In,Ta-codoped polar orthorhombic HfO2 (Pca2₁) with 3.12% In and 3.12% Ta on the cation sites, stress-free, one quasi-random Hf30InTaO64 cell
functional: HSE06
mean static relative permittivity at constant strain: 21.1
static dielectric constant along the long a axis at fixed strain: 18.6
constant-strain static dielectric constant, b-axis component: 22.9
κ along the polar axis c (static, fixed strain): 21.7

P21/c HfO2 with 6.25% of the cations replaced by Mg and 12.5% by Ta, stress-free, one quasi-random Hf26Ta4Mg2O64 cell
functional: r2SCAN+rVV10
mean static relative permittivity at constant strain: 18.1
lowest principal low-frequency permittivity at constant strain, electronic plus ionic: 14.8
intermediate principal static dielectric constant (strain-clamped): 18.8
maximum principal static dielectric constant, strain-clamped: 20.6

monoclinic (P21/c) HfO2 with Y on 6.25% of the cation sites, compensating vacancies on 1.56% of the O sites and uncompensated vacancies on 3.12% of the O sites, stress-free, one quasi-random Hf30Y2O61 cell
functional: HSE06
remark: not checked against measurements
mean static relative permittivity at constant strain: 17.1
mean optical dielectric constant: 4.55
lowest principal low-frequency permittivity at constant strain, electronic plus ionic: 14.7
intermediate principal static dielectric constant (strain-clamped): 17.6
maximum principal static dielectric constant, strain-clamped: 19.0

t-phase Hf0.5Zr0.5O2 (P42/nmc) with 6.25% Ca (cation-site basis) and 3.12% compensating O vacancies (O-site basis), clamped to the polar phase's (001) plane at -2% biaxial strain, in its own lowest orientation, one quasi-random Hf15Zr15Ca2O62 cell
functional: r²SCAN
remark: the same calculation in r2SCAN+rVV10 missed its lab check; the tetragonal cell is distorted, and is tetragonal only on average
mean static relative permittivity at constant strain: 30.1
out-of-plane static permittivity at constant strain, with the four-fold axis perpendicular to the film: 24.9
lowest principal low-frequency permittivity at constant strain, electronic plus ionic: 23.9
intermediate principal static dielectric constant (strain-clamped): 28.3
maximum principal static dielectric constant, strain-clamped: 38.0

Al,Nb-codoped polar orthorhombic HfO2 (Pca2₁) with 6.25% Al and 6.25% Nb on the cation sites, (001) film at -2% biaxial strain, one quasi-random Hf28Al2Nb2O64 cell
functional: r²SCAN
remark: not checked against measurements
mean static relative permittivity at constant strain: 20.9
out-of-plane static dielectric constant at fixed strain: 22.4
mean optical dielectric constant: 4.77
static dielectric constant along the long a axis at fixed strain: 18.5
constant-strain static dielectric constant, b-axis component: 21.8
κ along the polar axis c (static, fixed strain): 22.4

Yb-doped monoclinic ZrO2 (P21/c) with Yb on 6.25% of cation sites and charge-compensating vacancies on 1.56% of O sites, stress-free, one quasi-random Zr30Yb2O63 cell
functional: r2SCAN+rVV10
mean static relative permittivity at constant strain: 19.4
lowest principal low-frequency permittivity at constant strain, electronic plus ionic: 16.0
intermediate principal static dielectric constant (strain-clamped): 20.3
maximum principal static dielectric constant, strain-clamped: 21.7

polar o-phase (Pca21) ZrO2 containing uncompensated O vacancies at a site concentration of 3.12%, (001) film at +2% biaxial strain, Zr32O62 cell
functional: r²SCAN
remark: not checked against measurements
mean static relative permittivity at constant strain: 28.2
out-of-plane static dielectric constant at fixed strain: 29.5
mean optical dielectric constant: 5.49
static dielectric constant along the long a axis at fixed strain: 23.4
constant-strain static dielectric constant, b-axis component: 31.9
κ along the polar axis c (static, fixed strain): 29.5

Hf0.5Zr0.5O2 (polar orthorhombic Pca2₁) doped with Zn on 3.12% of the cation sublattice and charge-balanced by vacancies on 1.56% of O sites, (111) film at 0% biaxial strain, one quasi-random Zr16Hf15ZnO63 cell
functional: r²SCAN
remark: not checked against measurements
mean static relative permittivity at constant strain: 23.8
out-of-plane static dielectric constant at fixed strain: 23.8
mean optical dielectric constant: 4.83
static dielectric constant along the long a axis at fixed strain: 20.4
constant-strain static dielectric constant, b-axis component: 25.5
κ along the polar axis c (static, fixed strain): 25.5

ZrO2 (polar orthorhombic Pca2₁) doped with Y on 6.25% of the cation sublattice and charge-balanced by vacancies on 1.56% of O sites, (001) film at +3% biaxial strain, one quasi-random Zr30Y2O63 cell
functional: LDA
remark: not checked against measurements
mean static relative permittivity at constant strain: 28.1
out-of-plane static dielectric constant at fixed strain: 29.4
mean optical dielectric constant: 5.40
static dielectric constant along the long a axis at fixed strain: 23.1
constant-strain static dielectric constant, b-axis component: 32.0
κ along the polar axis c (static, fixed strain): 29.4

polar orthorhombic (Pca21) HfO2 with Si on 6.25% of the cation sites, (111) film at -2% biaxial strain, one quasi-random Hf30Si2O64 cell
functional: LDA
remark: not checked against measurements
mean static relative permittivity at constant strain: 23.0
out-of-plane static dielectric constant at fixed strain: 24.9
mean optical dielectric constant: 5.07
static dielectric constant along the long a axis at fixed strain: 18.1
constant-strain static dielectric constant, b-axis component: 24.1
κ along the polar axis c (static, fixed strain): 26.7

P21/c Hf0.5Zr0.5O2 with 12.5% of the cations replaced by C, stress-free, one quasi-random Hf14Zr14C4O64 cell
functional: LDA
mean static relative permittivity at constant strain: 15.6
lowest principal low-frequency permittivity at constant strain, electronic plus ionic: 14.6
intermediate principal static dielectric constant (strain-clamped): 15.5
maximum principal static dielectric constant, strain-clamped: 16.7

tetragonal P42/nmc ZrO2 with N occupying 3.12% of anion sites and compensating V_O on 1.56% of O sites, clamped to the polar phase's (111) plane at 0% biaxial strain, in its own lowest orientation, Zr32O61N2 cell
functional: r²SCAN
remark: the same calculation in r2SCAN+rVV10 missed its lab check
mean static relative permittivity at constant strain: 49.2
static κ normal to the film at fixed strain, fourfold axis about 55° off the film normal: 48.7
lowest principal low-frequency permittivity at constant strain, electronic plus ionic: 19.7
intermediate principal static dielectric constant (strain-clamped): 62.8
maximum principal static dielectric constant, strain-clamped: 64.9

Al,Ta-codoped polar orthorhombic HfO2 (Pca2₁) with 3.12% Al and 3.12% Ta on the cation sites, stress-free, one quasi-random Hf30AlTaO64 cell
functional: PBEsol
mean static relative permittivity at constant strain: 22.8
static dielectric constant along the long a axis at fixed strain: 20.1
constant-strain static dielectric constant, b-axis component: 25.2
κ along the polar axis c (static, fixed strain): 23.1

Hf0.5Zr0.5O2 (polar orthorhombic Pca2₁) doped with Mg on 6.25% of the cation sublattice and charge-balanced by vacancies on 3.12% of O sites, (111) film at +2% biaxial strain, one quasi-random Hf15Zr15Mg2O62 cell
functional: r2SCAN+rVV10
remark: not checked against measurements
mean static relative permittivity at constant strain: 26.3
out-of-plane static dielectric constant at fixed strain: 26.2
mean optical dielectric constant: 4.75
static dielectric constant along the long a axis at fixed strain: 21.6
constant-strain static dielectric constant, b-axis component: 27.0
κ along the polar axis c (static, fixed strain): 30.5

MgO with the sodium chloride structure, (001) film clamped to the lattice of NbN, space group I4/mmm, pseudocubic axes a ≤ b, single domain at 0 K and fixed strain
functional: LDA
remark: not checked against measurements; r2SCAN+rVV10 misses the rise in permittivity seen in real (Be,Mg)O films
average static dielectric constant: 14.8
out-of-plane static κ: 6.86
total (electronic + ionic) dielectric constant along a: 18.8
static ε_r along b: 18.8
static k value in the c direction: 6.86

P21/c HfO2 with 12.5% of the cations replaced by Ti, clamped to the polar phase's (001) plane at +2% biaxial strain, in its own lowest orientation, one quasi-random Hf28Ti4O64 cell
functional: r2SCAN+rVV10
remark: not checked against measurements
mean static relative permittivity at constant strain: 19.6
out-of-plane static dielectric constant at constant strain, long and twofold axes lying in the film plane: 22.9
mean optical dielectric constant: 4.81
lowest principal low-frequency permittivity at constant strain, electronic plus ionic: 15.6
intermediate principal static dielectric constant (strain-clamped): 20.1
maximum principal static dielectric constant, strain-clamped: 23.1

P21/c Hf0.5Zr0.5O2 with 18.8% of the cations replaced by Ge, stress-free, one quasi-random Hf13Zr13Ge6O64 cell
functional: HSE06
remark: the monoclinic phase is strongly distorted
mean static relative permittivity at constant strain: 17.9
lowest principal low-frequency permittivity at constant strain, electronic plus ionic: 15.1
intermediate principal static dielectric constant (strain-clamped): 18.5
maximum principal static dielectric constant, strain-clamped: 20.1

HfO2 (polar orthorhombic Pca2₁) doped with Al on 6.25% of the cation sublattice and charge-balanced by vacancies on 1.56% of O sites, (111) film at -2% biaxial strain, one quasi-random Hf30Al2O63 cell
functional: PBEsol
remark: not checked against measurements; the polar phase is strongly distorted
mean static relative permittivity at constant strain: 27.6
out-of-plane static dielectric constant at fixed strain: 25.4
mean optical dielectric constant: 5.00
static dielectric constant along the long a axis at fixed strain: 19.7
constant-strain static dielectric constant, b-axis component: 31.0
κ along the polar axis c (static, fixed strain): 32.1

anatase TiO2:La,H (2 La replacing Ti, 2 interstitial H, 8-formula-unit cell), lowest arrangement found, stress-free, space group P-1, the ideal anatase cell's axes a ≤ b, single domain at 0 K and fixed strain
functional: PBEsol
remark: the same calculation in r2SCAN+rVV10 missed its lab check; the anatase cell is partly reconstructed
average static dielectric constant: 23.6
total (electronic + ionic) dielectric constant along a: 26.9
static ε_r along b: 26.9
static k value in the c direction: 17.0

t-HfO2 (space group P42/nmc) with 3.12% Si on cation sites and 3.12% uncompensated V_O per O site, stress-free, one quasi-random Hf31SiO62 cell
functional: PBEsol
remark: the same calculation in r2SCAN+rVV10 missed its lab check; the cell is held, and may deform if free; functionals disagree widely
mean static relative permittivity at constant strain: 66.7
lowest principal low-frequency permittivity at constant strain, electronic plus ionic: 21.1
intermediate principal static dielectric constant (strain-clamped): 81.2
maximum principal static dielectric constant, strain-clamped: 97.8

a (111) superlattice of perovskite SrTiO3 and SrZrO3, 1 and 3 cation planes in turn, stress-free, space group P21/c, pseudocubic axes a ≤ b ≤ c, single domain at 0 K and fixed strain
functional: PBEsol
remark: not checked against measurements; omits the quantum motion that keeps real SrTiO3 non-polar
average static dielectric constant: 57.7
static dielectric constant perpendicular to the layers: 52.1
total (electronic + ionic) dielectric constant along a: 59.8
static ε_r along b: 56.7
static k value in the c direction: 56.7

Hf0.5Zr0.5O2 (Pca2₁) doped with Ge at 6.25% of the cation sublattice, (111) film at -2% biaxial strain, one quasi-random Hf15Zr15Ge2O64 cell
functional: r²SCAN
remark: not checked against measurements
mean static relative permittivity at constant strain: 25.5
out-of-plane static dielectric constant at fixed strain: 28.2
mean optical dielectric constant: 4.82
static dielectric constant along the long a axis at fixed strain: 19.2
constant-strain static dielectric constant, b-axis component: 26.7
κ along the polar axis c (static, fixed strain): 30.6

t-phase Hf0.5Zr0.5O2 (P42/nmc) with 6.25% Y (cation-site basis) and 1.56% compensating O vacancies (O-site basis), clamped to the polar phase's (001) plane at -3% biaxial strain, in its own lowest orientation, one quasi-random Hf15Zr15Y2O63 cell
functional: r²SCAN
remark: the same calculation in r2SCAN+rVV10 missed its lab check
mean static relative permittivity at constant strain: 44.4
out-of-plane static permittivity at constant strain, with the four-fold axis perpendicular to the film: 19.4
lowest principal low-frequency permittivity at constant strain, electronic plus ionic: 19.4
intermediate principal static dielectric constant (strain-clamped): 48.9
maximum principal static dielectric constant, strain-clamped: 64.8

Pca2_1 Hf0.5Zr0.5O2:(Al,Ce) with 12.5% Al and 6.25% Ce on the cation sublattice and 3.12% charge-compensating V_O on the O sublattice, stress-free, one quasi-random Hf13Zr13Al4Ce2O62 cell
functional: LDA
mean static relative permittivity at constant strain: 27.0
static dielectric constant along the long a axis at fixed strain: 21.7
constant-strain static dielectric constant, b-axis component: 25.2
κ along the polar axis c (static, fixed strain): 34.1

B-doped monoclinic HfO2 (P21/c) with B on 6.25% of cation sites and charge-compensating vacancies on 1.56% of O sites, stress-free, one quasi-random Hf30B2O63 cell
functional: HSE06
mean static relative permittivity at constant strain: 16.0
lowest principal low-frequency permittivity at constant strain, electronic plus ionic: 14.2
intermediate principal static dielectric constant (strain-clamped): 16.3
maximum principal static dielectric constant, strain-clamped: 17.6

monoclinic HfO2, space group P21/c, clamped to the polar phase's (011) plane at +2% biaxial strain, in its own lowest orientation
functional: r2SCAN+rVV10
remark: not checked against measurements
mean static relative permittivity at constant strain: 19.2
static permittivity normal to the film (at fixed strain, with its long axis at about 45° to the film's normal, its twofold axis in the film's plane and the normal within its obtuse angle): 20.8
mean optical dielectric constant: 4.78
lowest principal low-frequency permittivity at constant strain, electronic plus ionic: 16.8
intermediate principal static dielectric constant (strain-clamped): 19.8
maximum principal static dielectric constant, strain-clamped: 20.9

HfO2 (polar orthorhombic Pca2₁) doped with Tb on 12.5% of the cation sublattice and charge-balanced by vacancies on 3.12% of O sites, stress-free, one quasi-random Hf28Tb4O62 cell
functional: r2SCAN+rVV10
mean static relative permittivity at constant strain: 22.1
static dielectric constant along the long a axis at fixed strain: 19.3
constant-strain static dielectric constant, b-axis component: 22.2
κ along the polar axis c (static, fixed strain): 24.7

Hf0.5Zr0.5O2 (polar orthorhombic Pca2₁) doped with Be on 3.12% of the cation sublattice and charge-balanced by vacancies on 1.56% of O sites, (001) film at -2% biaxial strain, one quasi-random Zr16Hf15BeO63 cell
functional: PBEsol
remark: not checked against measurements
mean static relative permittivity at constant strain: 22.6
out-of-plane static dielectric constant at fixed strain: 24.7
mean optical dielectric constant: 5.25
static dielectric constant along the long a axis at fixed strain: 19.4
constant-strain static dielectric constant, b-axis component: 23.8
κ along the polar axis c (static, fixed strain): 24.7

tetragonal (P42/nmc) ZrO2 with Ni on 9.38% of the cation sites and compensating vacancies on 4.69% of the O sites, stress-free, one quasi-random Zr29Ni3O61 cell
functional: LDA
remark: the same calculation in r2SCAN+rVV10 missed its lab check; the gap is narrow, which makes responses unsure
mean static relative permittivity at constant strain: 32.0
lowest principal low-frequency permittivity at constant strain, electronic plus ionic: 26.6
intermediate principal static dielectric constant (strain-clamped): 31.0
maximum principal static dielectric constant, strain-clamped: 38.2

6.25 cat.% Al + 3.12 cat.% Ce co-doped tetragonal ZrO2 (P42/nmc) with compensating O vacancies on 1.56% of O sites, stress-free, one quasi-random Zr29Al2CeO63 cell
functional: PBEsol
remark: the same calculation in r2SCAN+rVV10 missed its lab check; the tetragonal cell is distorted, and is tetragonal only on average
mean static relative permittivity at constant strain: 39.4
lowest principal low-frequency permittivity at constant strain, electronic plus ionic: 21.6
intermediate principal static dielectric constant (strain-clamped): 45.9
maximum principal static dielectric constant, strain-clamped: 50.7

t-phase HfO2 (P42/nmc) with 3.12% Ba (cation-site basis) and 1.56% compensating O vacancies (O-site basis), clamped to the polar phase's (111) plane at -2% biaxial strain, in its own lowest orientation, one quasi-random Hf31BaO63 cell
functional: PBEsol
remark: the same calculation in r2SCAN+rVV10 missed its lab check; the tetragonal cell is distorted, and is tetragonal only on average
mean static relative permittivity at constant strain: 28.2
static κ normal to the film at fixed strain, fourfold axis about 55° off the film normal: 29.4
lowest principal low-frequency permittivity at constant strain, electronic plus ionic: 21.3
intermediate principal static dielectric constant (strain-clamped): 29.4
maximum principal static dielectric constant, strain-clamped: 34.0

polar orthorhombic (Pca21) HfO2 with V on 12.5% of the cation sites and compensating vacancies on 3.12% of the cation sites, stress-free, one quasi-random Hf27V4O64 cell
functional: r²SCAN
mean static relative permittivity at constant strain: 26.8
static dielectric constant along the long a axis at fixed strain: 22.7
constant-strain static dielectric constant, b-axis component: 27.7
κ along the polar axis c (static, fixed strain): 29.8